β-Si3N4(0001) with 6.0 NH2 and 6.0 NH per nm², reaction N-H* + Ta(NtBu)(NMe2)3 → N-Ta(NtBu)(NMe2)2* + HNMe2 (first ligand exchange), 1.50 nm² cell; HSE06-D3(BJ)//r²SCAN+rVV10 (remark: not checked against measurements); adsorption energy E$_{ads}$ of the reactant (negative = exothermic): -0.98 eV; E$_{rxn}$ (non-interacting reactants to non-interacting products): -0.85 eV; reaction energy ΔE$_{r}$ before product desorption, referenced to the separated reactants: -0.85 eV; ΔE for desorption of the volatile product: 0.00 eV
gaseous InBr3(C2H4), name: tribromo(ethylene)indium; G0W0@ωB97X-D3(BJ)//ωB97X-D3(BJ) (remark: not checked against measurements); binding energy of occupied level 14, counted from the highest, with levels of like energy grouped: 25.8 eV; binding energy of occupied level 15, counted from the highest, with levels of like energy grouped: 26.4 eV
adsorbate-free Au(111) surface, ordered monolayer of the alkyne C14H26 (R-C≡CH → RCC* + ½ H2, R = dodecyl), molecules packed at 3.92 per nm², 2 to a cell; r²SCAN+rVV10 on rev-vdW-DF2 geometries (remark: this kind of calculation missed its lab check; such changes were mostly too negative; without the herringbone reconstruction); overlayer-induced change in work function ΔW: -1.91 eV
amorphous 2:1:3 indium-gallium-zinc oxide, In atom (bonded to 6 O; 3.31 Å from the defect) at interstitial H (charge -1; as H on metal; nearest metals Zn at 1.6 Å, In at 1.9 Å, In at 3.1 Å, In at 3.3 Å and Zn at 3.5 Å); HSE06 on r²SCAN geometries (remark: such values missed their lab check, which had only other elements; a learned potential made the glass; usually not the lowest form at this charge); C_Q(¹¹⁵In): 234 MHz
AsGa (F$\bar{4}$3m, no. 216), Si on As's site at the Ga core of the Frank partial of vacancy type, (111) stacking fault bounded by a 1/3⟨111⟩ partial running along ⟨110⟩, minimum-energy core found, linear defect density 1 per 16.0 Å; r2SCAN (remark: not checked against measurements; includes the potential of a charged line, which depends on the cell); Fermi level above the bulk VBM at which the defect at the core changes between charge states 0 and -1: 0.14 eV
CH3CH(CH)NCHCNC(CH3)CH3 adsorbed on Co/Si-terminated CoSi2(110); optB88-vdW//rev-vdW-DF2 (remark: the same calculation in rev-vdW-DF2 missed its lab check); energy of formation from CH$_{4}$(g), NH$_{3}$(g) and H$_{2}$(g): 7.04 eV
amorphous In-Ga oxide (In:Ga = 1:5), Ga atom (neighbours O at 1.84, 1.93, 1.96 and 1.98 Å; H at 1.71 Å; nearest metal Ga at 2.66 Å; 1.71 Å from the defect) at interstitial H (charge -1; as H on metal; nearest metals Ga at 1.7 Å, Ga at 1.8 Å, Ga at 2.7 Å, Ga at 3.2 Å and Ga at 3.2 Å); r2SCAN (remark: not checked against measurements; a learned potential made the glass; usually not the lowest form at this charge; without the cell's charged background, about 0.2 eV higher per unit of positive charge; with the core hole its sign may differ); Ga 1s binding energy shift in the initial-state approximation, relative to the Ga mean in the pristine film: -0.14 eV; initial-state Ga 1s core-level binding energy shift relative to the same atom in the defect-free structure: -0.33 eV
ferroelectric LiTaO3 (R3c), Ag on Li's site; DD-RSH-CAM (remark: less sure for a partly filled d or f shell); transition level ε(+3/+4) measured from the VBM: 1.12 eV; transition level ε(+3/+4) measured down from the CBM: 5.42 eV; transition level ε(+2/+3) measured from the VBM: 1.48 eV; transition level ε(+2/+3) measured down from the CBM: 5.06 eV
the gas-phase protolysis MoO2(acac)2 + HI → MoO2(acac)I + Hacac, Hacac: acetylacetone (enol), acac: acetylacetonate; PW6B95-D3(BJ)//ωB97X-D3(BJ) (remark: the same calculation in ωB97M-V missed its lab check on activation energies); enthalpy of activation at 298 K (singlet pathway, from separated reactants): 46.3 kJ mol⁻¹
GaInO$_{4}$Zn, recoiling O atom, layered Ga/Zn-ordered structure (b < a < c), PKA bonded to 2 Ga and 2 Zn, 182-atom supercell at 0 K, recoil along [0.54 1 0.46], 52° from aiming at a bonded neighbour, passing 1.1 Å from the In atom 4.6 Å ahead, one trajectory after a 14.3 eV recoil; r²SCAN molecular dynamics (remark: may be off, as a trajectory didn't conserve energy well); t(E$_{pot}$,max): 106.4 fs; PKA displacement magnitude Δr at maximum E$_{pot}$: 4.16 Å; minimum Ga–Ga pair separation r$_{min}$ attained in the simulation box: 2.83 Å; minimum Ga–In distance reached in the cell: 3.32 Å; minimum Ga–O distance reached in the cell: 1.56 Å; minimum Ga–Zn distance reached in the cell: 2.68 Å
Si$_{0.5}$Ge$_{0.5}$(100)(2×1) with one Cl per dimer atom, etch step (*Ge)2(*SiCl)GeCl + Cl(g) → Ge-Cl-Si, with the radical bridging the two atoms whose bond has parted (Cl• breaking the Ge-Si dimer bond, from the Ge side), initial Ge coordination: Cl at 2.16, Ge at 2.44, Ge at 2.45, Si at 2.47 Å, lateral cell area 1.22 nm²; RPBE//r²SCAN+rVV10 (remark: not checked against measurements; its electronic state is in doubt; one random arrangement of the alloy; other bonds change too; without the halogen atom's spin-orbit coupling); reaction energy ΔE$_{r}$ from the isolated reactants to the product: -0.69 eV
NTi (Fm$\bar{3}$m, no. 225), dissolved Cd, Δμ$_{i}$ ≤ 0 and vacancy E$_{f}$ ≥ 0 as the only bounds on the rich limits, no limits from other compounds; optB86b-vdW on r²SCAN geometries (remark: the same calculation in r2SCAN missed its lab check); equilibrium activation energy Q for diffusion via Ti vacancies in the Ti-rich limit, measured from its lowest-energy site: 6.04 eV; equilibrium activation energy for diffusion by the N vacancy mechanism, relative to its most stable site (Ti-rich limit): 5.02 eV; equilibrium activation energy for diffusion by the Ti vacancy mechanism, relative to its most stable site (N-rich limit): 3.52 eV; equilibrium activation energy Q for diffusion via N vacancies in the N-rich limit, measured from its lowest-energy site: 12.56 eV
bare Co(0001) slab, Co atom (bonded to 2 C, and to 4 Co of the surface) of intact adsorbed CoCp2, adsorbate coverage of 1.19 per nm²; r²SCAN ΔSCF on r²SCAN+rVV10 geometries (remark: its lab check passed, but had no case like this; partly dissociated, with a bond stretched by over 18%; at best metastable, as a reacted form is lower; about the mean of a spin-split line; less sure for a transition metal in a compound); XPS chemical shift of Co 2p3/2 from the substrate component: -0.47 eV; Co 2p3/2 CLS in the initial-state approximation, relative to the substrate peak: -0.30 eV; final-state contribution to the Co 2p3/2 core-level shift relative to the substrate peak: -0.17 eV
amorphous 5:1:3 indium-gallium-zinc oxide, O atom (neighbours Zn at 2.02 Å (which has 5 O), In at 2.03 Å (5 O), In at 2.05 Å (6 O)), sample 5, generated by quenching, no defect introduced, smeared by 1 eV, energy axis anchored to the peak position measured for ZnO; LAK with a full core hole on r²SCAN geometries (remark: not checked against measurements; a learned potential made the glass); O K-edge absorption intensity at the top of peak 1 of 3 (as a cross section): 0.96 Mb; O K-edge XAS peak cross-section (peak 2 of 3): 0.77 Mb; maximum cross-section of the 3rd of 3 peaks in the O K-edge absorption spectrum: 0.55 Mb
sixfold-coordinated site on ScF$_{3}$(100), ligand transfer F* + BCl3 → Cl* + BFCl2, which hands Cl to a top Sc atom (originally bonded to 6 F), surface unit cell of 1.62 nm²; r²SCAN+rVV10; r(Cl–Sc) for the newly formed bond, product: 2.51 Å
ZrO$_{2}$ (Pca2₁), (011) film, 0% biaxial strain, lowest-barrier unconstrained switching path found, 32 f.u.; PBEsol (remark: not checked against measurements); ΔE$_{sw}$ (switching barrier): 43.1 meV per formula unit
a-InGaO (In:Ga = 1:2), O atom (bonded to 1 In and 2 Ga at 1.83 to 2.12 Å) (the lower in coupling of 2 such), non-defective cell, melt-quench realization 8; r2SCAN (remark: such values missed their lab check; a learned potential made the glass); oxygen-17 quadrupolar coupling C_Q: 5.66 MHz; electric-field-gradient (EFG) asymmetry η: 0.67
dissociation step *CHCHC → *C$_{2}$H$_{2}$ + *C on the Al-terminated (100) facet of NiAl; rev-vdW-DF2; TS bond distance of the cleaving C–C bond: 2.05 Å; absolute value of the transition-state imaginary frequency, frozen slab: 216 cm⁻¹; net charge on the adsorbate at the saddle point (Bader partitioning): -3.96 e; ΔE$_{ZPE}$‡ for the forward reaction: -0.07 eV
bilayer of GaSe-type GaInSe2 (Se-In-Ga-Se from the bottom) on SnSe2 in AbC AccA stacking, sites labeled bottom to top, uppercase for anions and lowercase for cations, strained to the same lattice parameter; r²SCAN+rVV10 (remark: not checked against measurements); interlayer distance between facing atomic planes: 3.165 Å; dipole potential step (upper vacuum relative to lower vacuum): 332.5 mV; interlayer shear mode of rigid layers: 13.8 cm⁻¹; layer-breathing mode (LBM) frequency for rigid layers: 25.1 cm⁻¹; transferred electron density Δn (bottom layer → top layer): -1.80 ×10¹² cm⁻²
an N vacancy near the interface of SiO2 on the polar faces of Al0.25Ga0.75N, 3.9 Å into the Al0.25Ga0.75N from interface 1, the metal face, (0001), of Al0.25Ga0.75N against SiO2, at a site bonded to 2 Al + 2 Ga; HSE06 (remark: one site in one model; includes a wider rearrangement of the stack; not converged with the cell's size; an unsure charge correction; this method missed its lab check); thermodynamic charge-state transition energy (+3/+1) from the valence band top of Al$_{0.25}$Ga$_{0.75}$N: 0.62 eV; trap level (+3/+1) below E$_{C}$ of Al$_{0.25}$Ga$_{0.75}$N: 3.10 eV; +3/+1 trap level above the valence band edge of amorphous SiO$_{2}$: 1.54 eV; (+3/+1) charge transition level below the CBM of amorphous SiO$_{2}$: 5.93 eV
Mo(110) with half a monolayer of O adsorbed at three-fold hollows in a (2×1) pattern, surface Mo atom (bonded to O and 10 Mo, and to C of the adsorbate; 1.1 Å below the adsorbate-free surface's top heavy atom) beside intact adsorbed tricarbonyl(1,3-cyclohexadiene)ruthenium, adsorbate coverage of 0.89 per nm²; PBEsol ΔSCF on r²SCAN+rVV10 geometries (remark: its lab check passed, but had no case like this; a bond of the surface opens); E$_{B}$(Mo 3d5/2) (E$_{F}$ = 0, calibrated to one experimental line): 227.88 eV; XPS chemical shift of Mo 3d5/2 from the substrate component: -0.01 eV
rhombohedral LaAlO3 (R-3c), Mg on Al's site next to interstitial H, charge -2, atom: O with 1 Al at 1.83 Å, 1 Mg at 2.06 Å and 4 La at 2.30 to 3.13 Å, 2.0 Å from the defect; r2SCAN; O Bader charge q (ground state): -1.47 e; change in O Bader charge relative to the perfect crystal: 0.08 e
amorphous 3:2:1 indium-gallium-zinc oxide, O atom (neighbours Ga at 1.89 Å (which has 4 O), In at 2.06 Å (5 O), In at 2.16 Å (6 O)), non-defective cell, melt-quench realization 8; r2SCAN (remark: not checked against measurements; a learned potential made the glass); O 1s binding energy shift in the initial-state approximation, relative to the O mean in the pristine film: 0.34 eV
isolated slab with 6 metal-atom layers built from bulk antipolar Pbca Hf$_{0.5}$Zr$_{0.5}$O$_{2}$ in the (001) orientation, indexed on a 10.0 × 5.2 × 5.1 Å cell, Hf and Zr in alternate planes, bare, doped with 1 La for Hf and 1 interstitial H per 53 Å² cell, dopants in the second cation layer; r²SCAN on r²SCAN+rVV10 geometries (remark: the same calculation in r2SCAN+rVV10 missed its lab check; includes a rearrangement of a face with the dopants in the middle); dopant segregation energy (mid-film reference, negative when segregation is favored): -1.183 eV per La